First-principles data

Task: estimate the PBEsol ΔSCF on r2SCAN+rVV10 geometries result for a surface Mo atom (bonded to 10 Mo, and to 2 O of the adsorbate; 0.1 Å above the adsorbate-free surface's top heavy atom) beside intact adsorbed SO2 on uncovered (110) face of molybdenum (at a coverage of 0.89/nm²) (remark: at best metastable, as a reacted form is lower).
Answer: Mo 3d5/2 core-level binding energy relative to E_F (calibrated against one experimental peak) 227.96 eV and Mo 3d5/2 binding energy shift relative to the substrate peak 0.06 eV